1. Pt2GeSi (010) (P2_1/m, monoclinic), 7.3 Å film: LDA density of states within about 0.2 eV of the Fermi level 0.389 states/eV per atom
2. LaY (P-6m2), (11-20) surface, 7.1 Å film: SevenNet-0 (machine-learned potential) surface energy 0.48 J/m2
3. Hf2MoSiC4 (P3m1, trigonal), antimony on the hafnium site (Sb_Hf) (site 1 of 2), 1 in 8: PBEsol lattice constant a 3.364 Å, lattice constant c 11.04 Å, mean distance from the doped site to its 4 nearest neighbours 2.187 Å, change in volume per atom 0.140 %
4. Ga6TeSe3S2 (Cm), sheet, 2 layers: PBE+D3(BJ) (remark: doubtful) ionization energy 5.76 eV